First-principles data

Crystal	Space group	Case	Method	Remark	Result
short-circuited Rh(110)/Hf₀.₅Zr₀.₅O₂(001)/Rh(110) capacitor with a polar Pca2_1 film	-	8 cation planes thick, ordered alloy, fcc Rh strained to fit the film, abrupt single-domain model, polarization counted from cubic fluorite, polarized from bottom to top, with one O vacancy in the outermost layer at the bottom interface, one per 79 Å², neutral cell, planes counted from the interface that the polarization points away from	r2SCAN+rVV10	not checked against measurements	defect-induced band shift relative to the Fermi level in cation plane 7 -0.03 eV; defect-induced band shift relative to the Fermi level in cation plane 8 -0.01 eV
HfSiO₄	#141	germanium at the hafnium position, charge -2, atom: Si with 4 O at 1.60 to 1.64 Å, 3.0 Å from the defect	r2SCAN ΔSCF	such values missed their lab check; the frozen core may make Si's shifts 10 to 20% too large	core-level Si 2p binding-energy shift (relative to the perfect crystal) -0.92 eV; initial-state part of the Si 2p shift (relative to the perfect crystal) -0.89 eV; final-state (screening) part of the Si 2p shift (relative to the perfect crystal) -0.03 eV
oxygen vacancy near the interface of a HfO₂/SiO₂ bilayer on (001)-oriented Si₀.₇₅Ge₀.₂₅ strained to the lattice parameter of Si	-	1.2 Å into the amorphous SiO2 from interface 1, the upper (001) face of Si0.75Ge0.25 against SiO2, total charge +1, reaction: among the atoms of Si-H-Si, a step that breaks Si-H and forms O-H	r2SCAN + harmonic transition-state theory	one path at one site in one model; a more direct path may be much lower; only H's modes are counted; no tunnelling; not checked against measurements	kinetic isotope effect on the forward rate, hydrogen over deuterium (at 125 °C) 2.4; kinetic isotope effect on the forward rate, hydrogen over deuterium (at 400 °C) 1.8
NbC	Fm-3m	-	r2SCAN	-	bulk modulus (uniform strain with no internal relaxation) 312 GPa
TS for the gas-phase reaction of CH₃CH₂OH with SiCl(OSiH₃)₃ to give HCl and Si(OSiH₃)₃(OCH₂CH₃)	-	singlet path; second reactant: a molecular model of a chloride; surface modeled: silica	ωB97X-D3(BJ)	-	Si-O distance (forming bond) 1.90 Å; Si-O Mayer bond order (forming bond) 0.66
wurtzite GaN	#186	nitrogen self-interstitial neighboring the nitrogen self-interstitial, charge +1, spin 1/2, about C1 symmetry, nucleus: N with 2 N at 1.34 to 1.40 Å and 1 Ga at 1.87 Å, part of the defect and with the most spin, mean of 2 alike	HSE06	-	net p spin on the atom (in its PAW sphere) 0.268 electrons
ZrO₂, tetragonal, S.G. P42/nmc, cation sites 6.25% Sc and 6.25% V	-	no applied stress, one SQS realization with cell contents Zr₂₈Sc₂V₂O₆₄	PBEsol	the same calculation in r2SCAN+rVV10 missed its lab check; the tetragonal cell is distorted, and is tetragonal only on average; the cell is held, and may deform if free	mean static permittivity (at fixed strain) 44.7; lowest principal static permittivity (at fixed strain) 24.1; middle principal static permittivity (at fixed strain) 45.1; highest principal static permittivity (at fixed strain) 64.9
interstitial fluorine in amorphous indium zinc oxide (In:Zn = 1:1)	-	charge -1, as a fluoride ion, with F bonded to Zn at 2.15 Å, In at 2.17 Å, Zn at 2.29 Å, Zn at 2.42 Å	r2SCAN	a learned potential made the glass	highest harmonic wavenumber of the defect's atoms, with the host held 357 cm-1; Bader charge of that F -0.80 e
removal of CO from gaseous InH₃(CO) to leave InH₃	-	-	PBE0-D3(BJ)//ωB97X-D3(BJ)	not checked against measurements	bond dissociation energy at 0 K 0.26 eV
the Σ3 (44-5)/(-2-27)[1-10] asymmetric tilt grain boundary in fcc Ir	-	-	r2SCAN	this method missed its lab check	grain boundary energy 1.433 J/m²; excess volume per area 0.23 Å
intact Al–O bond near the amorphous Al₂O₃/amorphous InGaZn₄O₇ interface	-	0.9 Å into the amorphous Al2O3 from interface 1, total charge 0, reaction: Al-O + H2 → Al-H + H-O	HISS + transition-state theory with a kT/h prefactor	one path at one site in one model; not checked against measurements	log10 of the zero-point-corrected reverse rate per second (at 125 °C) 7.8; log10 of the zero-point-corrected reverse rate per second (at 400 °C) 10.1
gaseous Bi(NH2)3	-	name: triamidobismuth	ωB97M-V without VV10//ωB97X-D3(BJ)	not checked against measurements	mean static electronic polarizability 11.3 Å³
magnesium- and germanium-codoped wurtzite AlN, with 16.7% and 16.7% of cation sites occupied, respectively	-	zero stress, one Al₃₂Mg₈Ge₈N₄₈ special quasirandom structure (SQS), single-domain	PBEsol	the same calculation in r2SCAN+rVV10 missed its lab check	piezoelectric constant d33 5.9 pm/V; piezoelectric constant d31 -2.6 pm/V; piezoelectric constant d15 -3.6 pm/V; piezoelectric constant d33,f of a clamped film (along c) 4.36 pm/V
amorphous InGaZnO_x (In/Ga/Zn molar ratio 2/1/2)	-	O atom (bonded to 3 In and 1 Zn; 2.88 Å from the defect) at an O vacancy holding two H (charge +2; as one H on metal and a hydroxyl; the missing O was bonded to 2 In, 1 Ga and 1 Zn; nearest metals Zn at 1.9 Å, In at 2.2 Å, Ga at 2.4 Å, In at 2.6 Å and Zn at 3.2 Å)	r2SCAN	not checked against measurements; a learned potential made the glass; without the cell's charged background, about 0.2 eV higher per unit of positive charge; with the core hole its sign may differ	initial-state O 1s binding-energy shift (relative to its element's mean in the defect-free film) 0.24 eV; initial-state O 1s binding-energy shift (relative to the same atom without the defect) 0.09 eV
gaseous Co(CO)(NO)(OH2)	-	name: aqua(carbonyl)(nitrosyl)cobalt	binary-encounter-Bethe (BEB) theory on Hartree-Fock orbitals with an ωB97M-V threshold	not checked against measurements; its ionization threshold is unsure; Hartree-Fock's electronic state may differ from DFT's; spin-contaminated	peak total electron-impact ionization cross section 11.0 Å²; electron energy at the peak of the ionization cross section 104 eV
amorphous gallium zinc oxide with an atomic Ga:Zn ratio of 1:2	-	Ga atom (bonded to 4 O at 1.82 to 1.89 Å), pristine structure from quench run 2	r2SCAN with semicore states	such values missed their lab check; a learned potential made the glass	quadrupole coupling C_Q of ⁷¹Ga -12.3 MHz